Computed values

With r²SCAN+D3(BJ)-ATM, we obtain for a neutral Po vacancy in BaCdOPo [P63mc] (32-atom cell, from the pure elements) (remark: doubtful: it includes the strain energy of another functional's geometry) a ΔE$_f$ of 2.05 eV. Calculations on a neutral Y vacancy (12-fold site) in Y2Ge [P31m] (27-atom cell, Y-rich) with r²SCAN yield a ΔE$_f$ of 1.48 eV. With MACE-MPA-0 (machine-learned potential), we obtain for a neutral Ti-on-Nb antisite in Ti4NbCN4 [I4/mmm] (50-atom cell, from the pure elements) a ΔE$_f$ of -0.93 eV. With r²SCAN, we obtain for a neutral Sb-on-In antisite defect (next to 1 As and 3 Sb) in triclinic In$_2$Al$_4$AsSb$_5$ [P1] (pure-element reservoirs, 24-atom supercell) a ΔE$_f$ of 1.64 eV. Calculations on a neutral Ag-on-V antisite in AgCu2VSe4 [P-42m] (32-atom cell, from the pure elements) with MS1 (remark: doubtful: it includes the strain energy of another functional's geometry) yield a ΔE$_f$ of 4.72 eV. Calculations on a neutral Cu-on-Al antisite defect in cubic AgCuAl$_6$ [Fm$\bar{3}$m] (pure-element reservoirs, 32-atom supercell) with MACE-MPA-0 (machine-learned potential) yield a ΔE$_f$ of -0.29 eV. Calculations on a neutral Ti vacancy (site 3 of 4) in trigonal HfZrTi$_4$N$_6$ [P3m1] (pure-element reservoirs, 48-atom supercell) with r²SCAN yield a ΔE$_f$ of 3.04 eV. With rVV10, we obtain for neutral interstitial Te in trigonal SnTe$_2$ [P$\bar{3}$m1] (supercell of 27 atoms, under tellurium-rich conditions) (remark: doubtful: it includes the strain energy of another functional's geometry) a ΔE$_f$ of 2.92 eV. With PET-MAD-S 1.6 (machine-learned potential), we obtain for a neutral Y vacancy in YZrSe3 [P-1] (30-atom cell, from the pure elements) a ΔE$_f$ of 3.60 eV. Calculations on a neutral Ti vacancy (next to 4 Ge, 6 Si and 4 Ta) in monoclinic ordered TiTaGe$_{1.5}$Si$_{2.5}$ [C2] (pure-element reservoirs, 24-atom supercell) with PBEsol yield a ΔE$_f$ of 3.57 eV. Calculations on a neutral P-on-Ga antisite defect (next to 3 As and 1 P) in orthorhombic InGa$_5$P$_3$As$_3$ [Pmm2] (pure-element reservoirs, 24-atom supercell) with PBEsol+D3(BJ) (remark: doubtful: it includes the strain energy of another functional's geometry) yield a ΔE$_f$ of 2.36 eV. With r²SCAN+D3(BJ), we obtain for a neutral In-on-Sc antisite defect (10-fold site) in tetragonal Sc$_4$In$_2$O [I4/mmm] (pure-element reservoirs, 35-atom supercell) a ΔE$_f$ of 1.09 eV.